Computed values

formula & case & functional & remark & molecular adsorption energy (negative if bound) [eV] \\
\hline
bare Ru(0001) & tris(tert-butoxy)(hydroxy)silane adsorbed on a full inhibitor layer of aniline (bound by aniline → C6H6N* + ½ H2; 1.9 per nm²), less one molecule per cell,, 1.57 nm² cell & rev-vdW-DF2//r2SCAN+rVV10 & not checked against measurements & -1.51 \\